Simulation summary

Task: estimate the r2SCAN+rVV10 result for BaSrPdIn (R3m).
Answer: unscreened Drude plasma energy 3.29 eV, minimum Drude plasma frequency over polarization directions 2.79 eV, ħω of the lowest plasmon 6.41 eV, −Re(ε)/Im(ε) at a wavelength of 633 nm 0.80, solar absorptance αs (opaque) 41 % and light transmittance τv of a 10 nm layer 54 %